1. ScZr8, (10-10) film, ~7 Å thick ({11-20} of the parent hexagonal lattice), outermost Zr replaced by Hf: mBEEF D(E) averaged from about 0.2 eV below to about 0.2 eV above E_F 1.715 states/eV per atom
2. B2 FeSi, Ge replacing Fe, 1/16 substitution: DFT (LDA) D(E) averaged from about 0.4 eV below to about 0.4 eV above E_F 0.593 states/eV per atom
3. orthorhombic Zn3S2Se(110) (No. 36), film 11.3 angstroms in thickness: DFT-HSE06 valence band maximum below the vacuum level 6.66 eV
4. orthorhombic RhPt2Zn (No. 65), neutral vacant Pt site, periodic cell with 32 atoms: HISS D(E) averaged from about 0.4 eV below to about 0.4 eV above E_F 0.523 states/eV per atom
5. monoclinic ZnWO4(010) (No. 14), film 4.7 angstroms in thickness: DFT-PBEsol electron affinity (EA) 4.29 eV
6. KNa2P, (110) film, roughly 8 angstroms thick, using the ordered phase's crystallographic axes, outermost sodium atoms replaced by silver: HSE12 electron work function 3.30 eV
7. orthorhombic Sc2BiSbO8(010) (No. 65), film 3.5 angstroms in thickness: HISS theoretical energy band gap 3.15 eV
8. ZrTi4 (I4/m), (001) surface, 8.3 Å film: HSEsol electron work function 3.93 eV
9. trigonal RbScHgBr6(11-20) (No. 149), film 7.1 angstroms in thickness: r2SCAN+D3(BJ) electron affinity (EA) 4.26 eV
10. tetragonal AgCd2AlS4(100) (No. 121), film 11.5 angstroms in thickness: DFT (LDA) (remark: doubtful: it includes the strain energy of another functional's geometry) γ_surf 0.79 J/m^2
11. cubic Mn2Rh6B(111) (No. 225), film 8.9 angstroms in thickness: r2SCAN+rVV10 electron work function 4.88 eV
12. tetragonal CoPtNi3 (No. 107), neutral Co-on-Ni antisite (next to 4 Co and 8 Ni), periodic cell with 25 atoms: DFT-PBEsol mean radial displacement of the defect's first coordination shell (positive outward) -0.006 Å, largest atomic shift in the host crystal 0.013 Å
13. CeCuGe (P63/mmc), neutral Ce vacancy, 24-atom cell: DFT-PBEsol D(E) averaged from about 0.4 eV below to about 0.4 eV above E_F 2.827 states/eV per atom, degree of spin polarisation around E_F 41.82 %, net spin magnetisation per cell 3.778 μ_B, highest spin moment of any atom 0.559 μ_B
14. tetragonal SrMoO4, Ag replacing Sr, 1/4 substitution: mBJ net spin magnetisation per cell 1 μ_B, highest spin moment of any atom 0.541 μ_B
15. Ba2Pd6SiAs (R-3m), (11-20) surface, 10.0 Å film: PET-MAD-S 1.6 (machine-learned potential) γ_surf 0.95 J/m^2
16. rhombohedral MgSnP(10-11) (No. 166), film 7.6 angstroms in thickness: rVV10 (remark: doubtful: it includes the strain energy of another functional's geometry) γ_surf 0.65 J/m^2